Calculated properties

## tetragonal PdNi2 (I4/mmm)
MACE-MPA-0 (machine-learned potential) results
G_Hill: 81.16 GPa
Hill-averaged Young's modulus: 212.9 GPa
single-crystal elastic constant C11: 306.2 GPa
single-crystal elastic constant C12: 104.4 GPa
single-crystal elastic constant C13: 159.2 GPa
single-crystal elastic constant C33: 239.0 GPa

## Ge3H, ultrathin sheet, bromine replacing the outermost hydrogen
r2SCAN results
electron affinity χ: 5.44 eV

## IrCo4 (C2/m), (001) surface, 5.4 Å film
PBE results
total magnetic moment per atom: 1.53 Bohr magnetons per atom

## WMoSi4 (C2/m), (100) surface, 15.6 Å film
PBEsol results
workfunction: 4.52 eV